Computed values

1. gas-phase dissociative electron attachment e⁻ + ZnCl(OMe) → ZnCl⁻ + OCH3: B2GP-PLYP-D3(BJ)//ωB97X-D3(BJ) (remark: not checked against measurements) thermochemical threshold energy at 0 K 1.38 eV
2. amorphous InGaZnO_x (In/Ga/Zn molar ratio 10/1/1), O atom (bonded to 4 In at 2.05 to 2.41 Å), melt-quench model no. 2, without defects: DFT (r2SCAN) (remark: such values missed their lab check; a learned potential made the glass) quadrupole coupling C_Q of ¹⁷O 2.05 MHz, field-gradient asymmetry η 0.73
3. gaseous dibromosilane (SiH2Br2), Br atom (bonded to Si; one of 2 alike), isolated molecular species: r2SCAN on r2SCAN+rVV10 geometries Bader charge of Br (ground state) -0.69 e, Bader charge of Br (with the core hole, counting its charge) 0.09 e
4. clean Si(001)-(2×1) capped with a single atomic layer of As, reaction P2(g) → P2* (adsorption of a growth species), 2.36 nm² slab cell: r2SCAN+rVV10 (remark: not checked against measurements) adsorption energy (negative if bound) -0.40 eV
5. Ruddlesden-Popper Sr4Ti3O10, (001) film at 0% biaxial strain, space group Cmce, the ideal Ruddlesden-Popper cell's axes a ≤ b: DFT (LDA) (remark: the same calculation in PBEsol on the r2SCAN+rVV10 structure missed its lab check) optical permittivity along a 5.76, optical permittivity along b 5.76, optical permittivity along c 5.53
6. orthorhombic Al3Ni (space group Pnma), substitutional Al on the Ni sublattice paired with a single Ni vacancy: r2SCAN + transition-state theory with r2SCAN vibrations (remark: this method missed its lab check on diffusion in compounds; a lower path may exist) log10 of the defect's own diffusion coefficient in cm²/s at 300 °C (along b) -20.9
7. the gas-phase reaction TiCpBr3 → TiCpBr2 + Br: ωB97M-V//PBE0-D3(BJ) (remark: unsure, as CCSD(T) disagrees) bond dissociation enthalpy at 298 K 252.4 kJ/mol, Gibbs energy of reaction at 298 K and 1 bar 212 kJ/mol, Gibbs energy of reaction at 500 K and 1 bar 184 kJ/mol, Gibbs energy of reaction at 700 K and 1 bar 156 kJ/mol
8. H atom loss from gaseous SiH3I to form SiH2I: PBE0-D3(BJ)//ωB97X-D3(BJ) (remark: not checked against measurements) bond dissociation energy at 0 K 3.60 eV
9. Zn/Si co-doped zinc-blende AlN (16.7% Zn and 16.7% Si, as fractions of cation sites), cell and ions relaxed to zero stress, single Al32Zn8Si8N48 SQS cell: r2SCAN+rVV10 mean Bader charge of Al 2.50 e, mean Bader charge of Si 3.14 e, mean Bader charge of Zn 1.09 e, mean Bader charge of N -2.37 e
10. MoO2Br2* → MoOBr2* + O* on Mo(110) already carrying 10.7 × 10¹⁴ H adatoms/cm², simulation cell of 1.12 nm² in the surface plane: r2SCAN+rVV10//rev-vdW-DF2 (remark: the same calculation in rev-vdW-DF2 missed its lab check on clean surfaces' barriers; it may split as it lands; the layer rearranges into a higher form than its reference, and a lower one may exist) activation barrier from the adsorbed reactant 0.49 eV
11. [1-210]-tilt symmetric grain boundary on (30-31) in hcp-Os: DFT (r2SCAN) shortest Os-Os distance 2.40 Å
12. monoclinic InGaZnO4 (space group P2/m), substitutional manganese impurity at the gallium site, Ga and Zn ordered in rows, charge +1, spin 3/2, about Cs symmetry, nucleus: Zn with 4 O at 1.96 to 2.04 Å, 3.36 Å from the atom with the most spin, mean of 2 alike: DD-PBE0 on HSE06 geometries (remark: the isotropic part lacks core polarization) isotropic ⁶⁷Zn hyperfine coupling a 2.87 MHz, axial ⁶⁷Zn hyperfine coupling b (A∥ = a + 2b) 0.24 MHz